First-principles data

Formula & Symmetry & Theory & Remark & Energy of mixing from InGa2Al3As6 and InGa2Al3P6 in the P1 structure [meV/atom] \\
\hline
In2Ga4Al6As3P9 & P1 & DFT (PBE) & doubtful: it includes the strain energy of another functional's geometry & 4.624 \\